Within DFT (PBEsol), HfTi2N in Cmmm, No. 65 is found to have a lowest optical phonon at the zone centre (negative if imaginary) of 151.4 cm⁻¹, an electron-phonon coupling constant λ of 0.202 and an electrons' mean free path at 300 K of 10.50 nm. TaCuSi2 in P4/nmm, No. 129 was studied in HSE06 hybrid DFT, where its lowest optical phonon at the zone centre (negative if imaginary) equals 106.8 cm⁻¹. InBi in P4/nmm, No. 129 (+0.8% biaxial strain in the (001) plane) was studied in HSE06 hybrid DFT, where its lowest optical phonon at the zone centre (negative if imaginary) equals 41.20 cm⁻¹. Within MACE-MPA-0 (machine-learned potential), Ti2V3Cu in R-3m is found to have a lowest optical phonon at the zone centre (negative if imaginary) of 99.63 cm⁻¹. Within r2SCAN meta-GGA, TiTaGaC in P-3m1, No. 164 (-3% biaxial strain in the (0001) plane) is found to have a lowest optical phonon at the zone centre (negative if imaginary) of 78.82 cm⁻¹. Cs2PdS2 in Immm, No. 71 was studied in PET-OMAD-S (machine-learned potential), where its lowest optical phonon at the zone centre (negative if imaginary) equals 52.58 cm⁻¹, its mean lattice thermal conductivity at 300 K equals 2.443 W/(m K) and its mean lattice thermal conductivity at 300 K with a single isotope of each element equals 2.474 W/(m K). Within DFT (PBEsol), ThTeF2 in Pmmn, No. 59 is found to have a lowest optical phonon at the zone centre (negative if imaginary) of 65.37 cm⁻¹. Sc2RuNi in P4/mmm, No. 123 was studied in SevenNet-0 (machine-learned potential), where its lowest optical phonon at the zone centre (negative if imaginary) equals 65.13 cm⁻¹.